Crystal  Symmetry  Case  Theory  Remark  Result
hexagonal La2O3  P-3m1  interstitial Hf, in the lowest form on its migration path  DFT-PBEsol  not checked against measurements  lowest principal value of the defect elastic dipole, q = +4, Fermi energy at the valence-band maximum (expansion positive) 15.8 eV; intermediate principal double-force moment of the defect (elastic dipole, positive = expansive), charge +4, Fermi level at the top of the valence band 17.6 eV; maximum principal elastic dipole, charge +4, E<sub>F</sub> − E<sub>VBM</sub> = 0 (positive for expansion) 34.5 eV
In-Ga-Zn oxide (amorphous, 2:2:1 metal atomic ratio)  -  Ga atom (bonded to 4 O; 2.89 Å from the defect) at interstitial H (charge +1; as a hydroxyl; nearest metals Zn at 2.4 Å, In at 2.6 Å, In at 2.7 Å, Zn at 2.8 Å and Ga at 2.9 Å)  DFT (r2SCAN)  such values missed their lab check; a learned potential made the glass  nuclear quadrupole coupling constant C_Q of ⁷¹Ga 20.4 MHz; η<sub>Q</sub> 0.79
bixbyite indium sesquioxide  Ia-3  Al substituting for In, In site type: 6 × O at mean 2.19 Å, spin polarization 1 μB at q = +1 and 0 μB at q = 0, metastable minimum used for q = 0  HISS + one-dimensional multiphonon theory with HSE06 coupling  the carrier changes its orbital on the way; other routes probably dominate; such values missed their lab check badly, and real capture can be far faster  direct non-radiative multiphonon capture cross-section for electrons at 300 K, defect initially in charge state +1 7.1e-19 cm²
Rh(211): cyclo[CH<sub>2</sub>CH<sub>2</sub>CH<sub>2</sub>CH<sub>2</sub>CH<sub>2</sub>CH<sub>2</sub>CHCH]* → cyclo[CH<sub>2</sub>CH<sub>2</sub>CH<sub>2</sub>CHCH<sub>2</sub>CH<sub>2</sub>CHCH]* + H*  -  -  harmonic transition-state theory on optB88-vdW//rev-vdW-DF2  the same calculation in rev-vdW-DF2 missed its lab check on barriers  log10 k<sub>fwd</sub> (s⁻¹) at 200 °C 6.4; log10 k<sub>fwd</sub> (s⁻¹) at 300 °C 7.4; log10 k<sub>fwd</sub> (s⁻¹) at 400 °C 8.1; log10 k<sub>b</sub> (s⁻¹ per site, unit coverages) at 300 °C 7.7; base-10 logarithm of the reactive sticking coefficient at 300 °C 0.0
substitutional Cu on the Ru site in amorphous Ru<sub>80</sub>P<sub>20</sub>  -  unweighted average over sites  PBEsol on r2SCAN geometries  not checked against measurements; a learned potential made the glass  E<sub>sub</sub> with μ_Cu and μ_Ru set to the bulk elements 0.32 eV
anatase polymorph of TiO<sub>2</sub> doped substitutionally with 1 Ca (for Ti) and interstitially with 2 H per 16 formula units  -  stress-free, lowest-energy arrangement identified  r2SCAN+rVV10  this method missed its lab check; the rutile cell can't hold a distortion that may lower it; these methods wrongly put other TiO2 phases below rutile  energy relative to rutile 4.1 meV per formula unit
ZrO<sub>2</sub>:Ca (3.12 cat%) in the monoclinic P21/c phase with compensating V_O on 1.56% of sites  -  lattice-matched to the polar phase's (001) plane under +2% biaxial strain, own minimum-energy orientation, cation disorder from a single Zr<sub>31</sub>CaO<sub>63</sub> SQS  HSE06 on r2SCAN+rVV10 geometries  not checked against measurements  calculated energy gap (counting any defect levels) 5.21 eV
non-crystalline In-Ga oxide of metal composition In:Ga = 1:1  -  O atom (bonded to 3 In and 1 Ga; to 2 In and 1 Ga without the defect; 3.76 Å from the defect) at interstitial H (charge -1; as H on metal; nearest metals Ga at 1.8 Å, In at 2.0 Å, In at 2.7 Å, In at 3.1 Å and In at 3.4 Å)  DFT (r2SCAN)  such values missed their lab check; a learned potential made the glass; usually not the lowest form at this charge; includes a lasting rearrangement of the glass; the sign means little, as η is near 1  NQCC C_Q for ¹⁷O 2.95 MHz; η<sub>Q</sub> 0.99